{"formula": "Zr₂Sn", "case": "thin film exposing the (100) face, t ≈ 8 Å, outermost Sn atoms replaced with Ge", "xc": "WC", "work function [eV]": 3.25}
{"formula": "Ba₂Mg₆In(100) slab", "sg": "C2/m", "case": "t_film = 5.3 Å", "xc": "optB88-vdW", "work function [eV]": 2.73}
{"formula": "Y₃Fe₂B₂N₃(100) slab", "sg": "I4/mmm", "case": "t_film = 5.1 Å", "xc": "vdW-DF2", "work function [eV]": 3.74}
{"formula": "Pt₄Cu(110) slab", "sg": "I4/m", "case": "t_film = 4.3 Å", "xc": "LDA", "work function [eV]": 5.84}
{"formula": "TiGe", "case": "thin film exposing the (001) face, with a thickness of about 9 Å", "xc": "WC", "work function [eV]": 3.77}
{"formula": "HfZrRuCo(110) slab", "sg": "F4̄3m", "case": "t_film = 6.7 Å", "xc": "r2SCAN", "work function [eV]": 4.21}
{"formula": "SrCuNiP₂(100) slab", "sg": "I4̄m2", "case": "t_film = 8.0 Å", "xc": "r2SCAN", "work function [eV]": 3.47}
{"formula": "Ca₅RhPd₄(110) slab", "sg": "P4/mmm", "case": "t_film = 9.9 Å", "xc": "r2SCAN", "work function [eV]": 3.06}
{"formula": "Nb₃MoCN₂(010) slab", "sg": "Immm", "case": "t_film = 10.9 Å", "xc": "PBEsol", "work function [eV]": 3.59}
{"formula": "Co₈Al(001) slab", "sg": "I4/mmm", "case": "t_film = 3.5 Å", "xc": "HSE06", "remark": "doubtful: the cells may be in different spin or electronic states, so their differences needn't come from the stated change", "work function [eV]": 4.21}
{"formula": "RuRh3", "sg": "P63/mmc", "case": "(0001) surface, 4.3 Å film", "xc": "GAM", "work function [eV]": 4.99}
{"formula": "TaWMo", "case": "thin film exposing the (100) face, t ≈ 13 Å, outermost Mo atoms replaced with Nb", "xc": "SCAN+rVV10", "work function [eV]": 4.21}
{"formula": "ordered La₂S₀.₅Se₂.₅(100) slab", "sg": "Immm", "case": "t_film = 6.5 Å", "xc": "HSE06", "remark": "doubtful", "work function [eV]": 4.12}
{"formula": "CaCo2B2N", "sg": "I4/mmm", "case": "(100) surface, 3.4 Å film", "xc": "PBEsol", "work function [eV]": 4.10}
{"formula": "FePt₂Ni₂(112̄0) slab", "sg": "R3m", "case": "t_film = 5.3 Å", "xc": "optB88-vdW", "work function [eV]": 4.70}
{"formula": "TaFeB(101̄0) slab", "sg": "P6̄2m", "case": "t_film = 20.5 Å", "xc": "vdW-DF2", "work function [eV]": 4.35}
{"formula": "Y4PtIn3", "case": "(110) film, about 10 Å thick (on the ordered crystal's own axes), with Sc for the outermost Y", "xc": "HISS", "work function [eV]": 3.86}
{"formula": "ordered W₀.₂₅Mo₀.₇₅C(100) slab", "sg": "Pmn2₁", "case": "t_film = 7.2 Å", "xc": "HSE06", "work function [eV]": 4.30}
{"formula": "SrYO", "sg": "C2/m", "case": "(001) surface, 7.8 Å film", "xc": "HSE06", "work function [eV]": 2.52}
{"formula": "Sc₂CuGa₃(112̄0) slab", "sg": "P3m1", "case": "t_film = 10.5 Å", "xc": "HSE06", "work function [eV]": 4.25}
{"formula": "LaTa₂Fe₃(110) slab", "sg": "P4/mmm", "case": "t_film = 8.6 Å", "xc": "PBEsol", "work function [eV]": 3.55}
{"formula": "ZrTaC₂(010) slab", "sg": "Pmmn", "case": "t_film = 4.6 Å", "xc": "mBEEF", "work function [eV]": 3.11}
{"formula": "NaFeF3", "sg": "Pnma", "case": "(100) surface, 8.5 Å film", "xc": "WC", "work function [eV]": 3.42}
{"formula": "Zr2O", "case": "(010) film, about 8 Å thick", "xc": "PBEsol+U", "work function [eV]": 3.82}
{"formula": "TiPt₂Al(110) slab", "sg": "P4/mmm", "case": "t_film = 4.0 Å", "xc": "PBEsol", "work function [eV]": 4.61}
{"formula": "W₂MoSiC₄(112̄0) slab", "sg": "P3m1", "case": "t_film = 6.2 Å", "xc": "PBEsol", "remark": "doubtful: the cell isn't fully relaxed", "work function [eV]": 4.70}
{"formula": "Mg3Sc4Ru", "sg": "P4/mmm", "case": "(110) surface, 9.1 Å film", "xc": "PBEsol", "work function [eV]": 3.59}
{"formula": "PtPdCu₂(110) slab", "sg": "Fm3̄m", "case": "t_film = 8.4 Å", "xc": "HISS+SOC", "work function [eV]": 5.26}
{"formula": "Ta₂Mo₂C₃(010) slab", "sg": "C2/m", "case": "t_film = 4.6 Å", "xc": "r2SCAN+D3(BJ)", "work function [eV]": 4.12}
{"formula": "TiTaSb(001) slab", "sg": "I4/mmm", "case": "t_film = 21.4 Å", "xc": "vdW-DF-cx", "work function [eV]": 3.36}
{"formula": "GaSb(0001) slab", "sg": "R3̄m", "case": "t_film = 14.2 Å", "observed": "GaSb (cubic, F-43m): work function 4.76 eV (300 K)", "xc": "LDA", "work function [eV]": 4.96}
{"formula": "MoVC₂", "case": "thin film exposing the (101̄0) face, t ≈ 10 Å, outermost C atoms replaced with Ge", "xc": "r2SCAN", "work function [eV]": 5.16}